Task: estimate the r2SCAN+rVV10 result for monoclinic AuVO4 (Cc, No. 9).
Answer: electron mass (at 8° from the normal to the bc plane) 0.90 m_e, electron mass (at 8° from c) 4.0 m_e and electron mass (along b) 23 m_e

Q: What does r2SCAN meta-GGA give for tetragonal Na2EuSiO4 (I-42m, No. 121)?
A: The distance to the next valence band of its spin is 0.00 eV.

Q: What does r2SCAN meta-GGA give for orthorhombic CrFeP2 (Pmn2_1, No. 31)?
A: The field gradient Vzz (Cr) is 1.22 ×10²¹ V/m², the field gradient's asymmetry (Cr) is 0.93, the quadrupole coupling size (Cr) is 4.42 MHz, the highest NQR line (Cr) is 2.51 MHz, the field gradient Vzz (Fe) is -3.96 ×10²¹ V/m² and the field gradient's asymmetry (Fe) is 0.86.

Q: What does r2SCAN meta-GGA give for monoclinic Ba2PdSn2 (C2/m, No. 12)?
A: The reflectance (450 nm) is 45 %, the reflectance (550 nm) is 43 %, the reflectance (633 nm) is 47 % and the reflectance (650 nm) is 47 %.

Q: What does r2SCAN meta-GGA give for monoclinic Sr4InGe (C2/c, No. 15)?
A: The density is 3.82 g/cm³.

Q: What does r2SCAN meta-GGA give for tetragonal LaIrPtSn2 (P4/nmm, No. 129)?
A: The nearest neighbours (Ir–Sn) is 2.57 Å, the nearest neighbours (Pt–Sn) is 2.68 Å and the nearest neighbours (La–Sn) is 3.50 Å.

Q: What does r2SCAN meta-GGA give for Mg2CoGe2 (C2/m)?
A: The net moment is 0.00 μB/atom.

Q: What does r2SCAN meta-GGA give for Tm5In3 (P63/mcm)?
A: The volume is 27.6 Å³/atom.